Fe2NiB3 [Cmcm, no. 63]; DFT (LDA); net magnetic moment 0.24 μB per atom
Hg2Cr3O8 [P4bm]; PBE+U; net magnetic moment 0.15 μB per atom
L12 MnZn3 [Pm-3m, no. 221]; PBE+SOC (remark: not the ground state); net magnetic moment 0.64 μB per atom
Nd2CuO4 [I4/mmm, no. 139], (001) biaxial strain, ε = +0.75%; PBEsol+U; net magnetic moment 0.78 μB per atom
NiPt6Ga [P4/mmm, no. 123]; DFT-PBE; net magnetic moment 0.00 μB per atom
NiSe [F-43m, no. 216], cell parameters taken from CuSe; WC; net magnetic moment 0.00 μB per atom
Ti2VS2Se4 [P3m1]; DFT-PBE; net magnetic moment 0.11 μB per atom
CrS2, free-standing 2D crystal; DFT-PBE; net magnetic moment 0.68 μB per atom